DFT results

GaMn₅ in Cmmm by r²SCAN => shear modulus 54 GPa, Young's modulus 134 GPa
stannite CZGeS by r²SCAN => shear modulus 37 GPa, Young's modulus 97 GPa
Ru₇W in P-6m2 by r²SCAN => shear modulus 199 GPa, Young's modulus 498 GPa
Pd₂TcZr₃ in P4/mmm by r²SCAN => shear modulus 47 GPa, Young's modulus 129 GPa